DFT results

CdCl2-on-HfSe2 parallel bilayer in AbC CaB stacking (sites lettered from the bottom, anions in capitals), stacking order: bottom → top, anions: uppercase, in-plane lattices: strained to match | HSE06-D3(BJ) on r²SCAN+rVV10 geometries (remark: not checked against measurements) | electrostatic potential difference (vacuum above minus vacuum below): 61.0 mV
SnSSe (S-Sn-Se from the top) on ZrS2 halfway between AbC AcB and AbC BaC stacking, stacking order: bottom → top, anions: uppercase, in-plane lattices: strained to match | rev-vdW-DF2 (remark: not checked against measurements) | electrostatic potential difference (vacuum above minus vacuum below): -252.8 mV
bilayer of GaSe-type Ga2SSe (Se-Ga-Ga-S from the bottom) on GaS midway between AbbA BaaB and AbbA CbbC stacking, stacking order: bottom → top, anions: uppercase, in-plane lattices: strained to match | rev-vdW-DF2 (remark: not checked against measurements) | electrostatic potential difference (vacuum above minus vacuum below): -242.8 mV
PtSSe (Se-Pt-S upward) on SnS2, AbC BaC stacked heterobilayer, stacking order: bottom → top, anions: uppercase, in-plane lattices: strained to match | optB86b-vdW (remark: not checked against measurements) | electrostatic potential difference (vacuum above minus vacuum below): -837.2 mV | interlayer shear phonon frequency with the layers treated as rigid: 15.8 1/cm | rigid-layer breathing mode frequency: 27.2 1/cm
bilayer of GaSe-type Ga2SSe (S-Ga-Ga-Se from the bottom) on GaSe in AbbA AccA stacking, stacking order: bottom → top, anions: uppercase, in-plane lattices: strained to match | optB86b-vdW (remark: not checked against measurements) | electrostatic potential difference (vacuum above minus vacuum below): 281.5 mV
PtSSe-on-GaS heterobilayer in the AbbA BcA stacking, PtSSe planes S-Pt-Se bottom to top, stacking order: bottom → top, anions: uppercase, in-plane lattices: strained to match | rev-vdW-DF2 (remark: not checked against measurements) | electrostatic potential difference (vacuum above minus vacuum below): 457.8 mV | interlayer shear phonon frequency with the layers treated as rigid: 18.6 1/cm | rigid-layer breathing mode frequency: 28.8 1/cm
bilayer of GaSe-type In2SSe (S-In-In-Se from the bottom) in AbbA AccA stacking, registry given bottom first, anions in caps | HSE06-D3(BJ) on r²SCAN+rVV10 geometries (remark: not checked against measurements) | electrostatic potential difference (vacuum above minus vacuum below): 396.1 mV
AbC/AbC-stacked HfSSe over HfSe2 (S, Hf and Se planes from the bottom up), stacking order: bottom → top, anions: uppercase, in-plane lattices: strained to match | HSE06-D3(BJ) on r²SCAN+rVV10 geometries (remark: not checked against measurements) | electrostatic potential difference (vacuum above minus vacuum below): -33.0 mV
bilayer of ZrSSe (S-Zr-Se from the bottom) midway between AbC AbC and AbC BcA stacking, registry given bottom first, anions in caps | optB86b-vdW (remark: not checked against measurements) | electrostatic potential difference (vacuum above minus vacuum below): -78.0 mV
bilayer of GaSe-type GaInS2 (S-Ga-In-S from the bottom) on ZrS2 midway between AbC AccA and AbC BaaB stacking, stacking order: bottom → top, anions: uppercase, in-plane lattices: strained to match | HSE06-D3(BJ) on r²SCAN+rVV10 geometries (remark: not checked against measurements) | electrostatic potential difference (vacuum above minus vacuum below): -435.8 mV
a bilayer of GaSe-type GaInS2 (S-In-Ga-S from the bottom) on HfSe2 midway between AbC AccA and AbC BaaB stacking, sites lettered from the bottom, anions in capitals, strained to a common lattice | rev-vdW-DF2 (remark: not checked against measurements) | electrostatic potential difference (vacuum above minus vacuum below): 300.8 mV
a parallel bilayer of H-WTe2 on GaS in AbbA CaC stacking, sites lettered from the bottom, anions in capitals, strained to a common lattice | HSE06-D3(BJ) on r²SCAN+rVV10 geometries (remark: not checked against measurements) | electrostatic potential difference (vacuum above minus vacuum below): 3.7 mV